Task: estimate the r²SCAN+rVV10 result for HfCl4 adsorbed on a full inhibitor layer of (dimethylamino)trimethylsilane (bound by SiMe3(NMe2) → SiC5H14N* + ½ H2; 1.8 per nm²), less one molecule per cell, on bare Pt(111) (1.67 nm² cell).
Answer: shortest distance from the molecule's Cl to the surface's Pt 2.44 Å, shortest distance from the molecule's Hf to the surface's Pt 2.70 Å, height of the precursor's Hf above the undisturbed layer's top heavy atom -2.5 Å and net Bader charge of the adsorbed molecule -0.05 e